Calculations on amorphous Mo80N20 (melt-quenched, atoms at rest) with PBEsol + Kubo-Greenwood (remark: the same calculation in r2SCAN missed its lab check on glasses; a learned potential made the glass) yield a ρ$_{res}$ of 120 uOhm cm.
With r2SCAN + Kubo-Greenwood on PBEsol geometries, we obtain for sulfur atoms randomly occupying aluminum lattice sites in ruthenium monoaluminide (RuAl) (Pm$\bar{3}$m, no. 221) (mean over directions with stationary atoms, defect-to-lattice-site ratio 6.1:100, or 12% of the aluminum positions) (remark: not checked against measurements) a ρ$_{0}$ of 21.9 uOhm cm and a residual resistivity per unit defect concentration of 3.6 μΩ cm per % of sites.
Calculations on carbon atoms inserted at random interstitial positions in molybdenum (Mo) (Im$\bar{3}$m, no. 229) (c = 6.0/100 per lattice site, no phonons, direction-averaged) with r2SCAN + Kubo-Greenwood on PBEsol geometries (remark: not checked against measurements) yield a ρ$_{0}$ of 34.4 uOhm cm and a residual resistivity per unit defect concentration of 5.7 μΩ cm per % of sites.
With r2SCAN + Kubo-Greenwood on PBEsol geometries, we obtain for anti-site disordering in Al$_{3}$Hf (I4/mmm, no. 139) (tetragonal D0_22, chemical long-range order 0.00 (ordered: 1, random: 0), frozen lattice, mean over directions) (remark: not checked against measurements; a cell changed shape, which a film might not allow) a ρ$_{0}$ of 121 uOhm cm.
With PBEsol + Kubo-Greenwood, we obtain for randomly distributed C vacancies in tungsten monocarbide (WC) (P$\bar{6}$m2, no. 187) (mean over directions with stationary atoms, defect-to-lattice-site ratio 2.9:100, or 6% of the carbon positions) (remark: not checked against measurements; over 15% unsure, as the sampled cells differ; the extrapolation to zero broadening is over 20% unsure) a ρ$_{0}$ of 60.4 uOhm cm and a residual resistivity per unit defect concentration of 21 μΩ cm per % of sites.
Calculations on anti-site disordering in scandium trialuminide (Al$_{3}$Sc) (Pm$\bar{3}$m, no. 221) (S$_{LRO}$ = 0.90, versus 1 for the ordered crystal and 0 for random site occupancy, static ions, orientational average) with LDA + Kubo-Greenwood on PBEsol geometries (remark: not checked against measurements) yield a ρ$_{0}$ of 48.0 uOhm cm.
With PBEsol + Kubo-Greenwood, we obtain for randomly distributed Al vacancies in Al$_{3}$Ni$_{2}$ (P$\bar{3}$m1, no. 164) (mean over directions with stationary atoms, defect-to-lattice-site ratio 6.0:100, or 10% of the aluminum positions) (remark: not checked against measurements) a ρ$_{0}$ of 52.8 uOhm cm and a residual resistivity per unit defect concentration of 8.8 μΩ cm per % of sites.
With r2SCAN + Kubo-Greenwood on PBEsol geometries, we obtain for amorphous Mo65O35 (melt-quenched, atoms at rest) (remark: this method missed its lab check on glasses; a learned potential made the glass) a ρ$_{res}$ of 223 uOhm cm.
With PBEsol + Kubo-Greenwood, we obtain for randomly placed Ta vacancies in Ta2Si (I4/mcm) (6.2 per 100 lattice sites, or 9% of the Ta sites, atoms at rest, averaged over directions) (remark: not checked against measurements; spin-orbit coupling, which is left out, would probably raise it) a ρ$_{0}$ of 130 uOhm cm and a residual resistivity per unit defect concentration of 21 μΩ cm per % of sites.
Calculations on randomly distributed Ca vacancies in calcium disilicide (CaSi$_{2}$) (R$\bar{3}$m, no. 166) (mean over directions with stationary atoms, defect-to-lattice-site ratio 6.1:100, or 18% of the calcium positions) with PBEsol + Kubo-Greenwood (remark: not checked against measurements; over 15% unsure, as the sampled cells differ) yield a ρ$_{0}$ of 255 uOhm cm and a residual resistivity per unit defect concentration of 42 μΩ cm per % of sites.
With LDA + Kubo-Greenwood on PBEsol geometries, we obtain for copper atoms randomly occupying aluminum lattice sites in AlIr (Pm$\bar{3}$m, no. 221) (mean over directions with stationary atoms, defect-to-lattice-site ratio 2.8:100, or 6% of the aluminum positions) (remark: not checked against measurements; the extrapolation to zero broadening is over 20% unsure; spin-orbit coupling, which is left out, would probably raise it) a ρ$_{0}$ of 15.7 uOhm cm and a residual resistivity per unit defect concentration of 5.5 μΩ cm per % of sites.
With LDA + Kubo-Greenwood on PBEsol geometries, we obtain for randomly distributed Si vacancies in ruthenium monosilicide (RuSi) (Pm$\bar{3}$m, no. 221) (mean over directions with stationary atoms, defect-to-lattice-site ratio 11.8:100, or 24% of the silicon positions) (remark: not checked against measurements) a ρ$_{0}$ of 61.4 uOhm cm and a residual resistivity per unit defect concentration of 5.2 μΩ cm per % of sites.
With LDA + Kubo-Greenwood on PBEsol geometries, we obtain for Ta$_{36}$Al$_{54}$N$_{10}$ in the amorphous state (melt-and-quench structure, atoms held fixed) (remark: the same calculation in r2SCAN missed its lab check on glasses; a learned potential made the glass) a ρ$_{res}$ of 191 uOhm cm.
With PBEsol + Kubo-Greenwood, we obtain for boron atoms randomly occupying silicon lattice sites in nickel disilicide (NiSi$_{2}$) (Fm$\bar{3}$m, no. 225) (mean over directions with stationary atoms, defect-to-lattice-site ratio 2.9:100, or 4% of the silicon positions) (remark: not checked against measurements; over 15% unsure, as the sampled cells differ; the extrapolation to zero broadening is over 20% unsure; may be somewhat high, as the method gives the perfect crystal a resistivity too) a ρ$_{0}$ of 4.8 uOhm cm and a residual resistivity per unit defect concentration of 1.7 μΩ cm per % of sites.
With r2SCAN + Kubo-Greenwood on PBEsol geometries, we obtain for anti-site disordering in dinickel silicide (Ni$_{2}$Si) (Pnma, no. 62) (S$_{LRO}$ = 0.91, versus 1 for the ordered crystal and 0 for random site occupancy, static ions, orientational average) (remark: not checked against measurements) a ρ$_{0}$ of 62.2 uOhm cm.
Calculations on randomly placed P atoms on Ru sites in Ru (P63/mmc) (3.1 per 100 lattice sites, atoms at rest, averaged over directions) with PBEsol + Kubo-Greenwood (remark: not checked against measurements) yield a ρ$_{0}$ of 25.7 uOhm cm and a residual resistivity per unit defect concentration of 8.2 μΩ cm per % of sites.
Calculations on Ru$_{80}$Al$_{20}$ in the amorphous state (melt-and-quench structure, atoms held fixed) with r2SCAN + Kubo-Greenwood on PBEsol geometries (remark: this method missed its lab check on glasses; one sample is partly crystalline; a learned potential made the glass) yield a ρ$_{res}$ of 124 uOhm cm.
With LDA + Kubo-Greenwood on PBEsol geometries, we obtain for carbon atoms inserted at random interstitial positions in elemental tantalum (Ta) (Im$\bar{3}$m, no. 229) (c = 6.0/100 per lattice site, no phonons, direction-averaged) (remark: not checked against measurements) a ρ$_{0}$ of 29.2 uOhm cm and a residual resistivity per unit defect concentration of 4.9 μΩ cm per % of sites.
With PBEsol + Kubo-Greenwood, we obtain for randomly distributed Ti vacancies in titanium(IV) carbide (TiC) (Fm$\bar{3}$m, no. 225) (mean over directions with stationary atoms, defect-to-lattice-site ratio 2.9:100, or 6% of the titanium positions) (remark: not checked against measurements) a ρ$_{0}$ of 93.3 uOhm cm and a residual resistivity per unit defect concentration of 32 μΩ cm per % of sites.
With r2SCAN + Kubo-Greenwood on PBEsol geometries, we obtain for hydrogen atoms inserted at random interstitial positions in titanium (Ti) (P6$_{3}$/mmc, no. 194) (c = 3.1/100 per lattice site, no phonons, direction-averaged) (remark: not checked against measurements; the extrapolation to zero broadening is over 20% unsure; unreliable and perhaps mostly an artifact, as the method gives even the perfect crystal a sizable resistivity) a ρ$_{0}$ of 14.6 uOhm cm and a residual resistivity per unit defect concentration of 4.7 μΩ cm per % of sites.
Calculations on hydrogen atoms inserted at random interstitial positions in titanium disilicide (TiSi$_{2}$) (Fddd, no. 70) (c = 11.9/100 per lattice site, no phonons, direction-averaged) with r2SCAN + Kubo-Greenwood on PBEsol geometries (remark: not checked against measurements; the extrapolation to zero broadening is over 20% unsure) yield a ρ$_{0}$ of 17.4 uOhm cm and a residual resistivity per unit defect concentration of 1.5 μΩ cm per % of sites.
Calculations on randomly distributed Al vacancies in copper dialuminide (CuAl$_{2}$) (I4/mcm, no. 140) (mean over directions with stationary atoms, defect-to-lattice-site ratio 11.9:100, or 18% of the aluminum positions) with PBEsol + Kubo-Greenwood (remark: not checked against measurements; the lattice partly rebuilt itself on relaxing; a cell changed shape, which a film might not allow) yield a ρ$_{0}$ of 38.6 uOhm cm and a residual resistivity per unit defect concentration of 3.2 μΩ cm per % of sites.
With PBEsol + Kubo-Greenwood, we obtain for randomly placed Si atoms on Ta sites in TaC (Fm-3m) (12.0 per 100 lattice sites, or 24% of the Ta sites, atoms at rest, averaged over directions) (remark: not checked against measurements) a ρ$_{0}$ of 91.8 uOhm cm and a residual resistivity per unit defect concentration of 7.6 μΩ cm per % of sites.
With LDA + Kubo-Greenwood on PBEsol geometries, we obtain for phosphorus atoms randomly occupying silicon lattice sites in nickel monosilicide (NiSi) (Pnma, no. 62) (mean over directions with stationary atoms, defect-to-lattice-site ratio 3.1:100, or 6% of the silicon positions) (remark: not checked against measurements; the extrapolation to zero broadening is over 20% unsure) a ρ$_{0}$ of 7.1 uOhm cm and a residual resistivity per unit defect concentration of 2.3 μΩ cm per % of sites.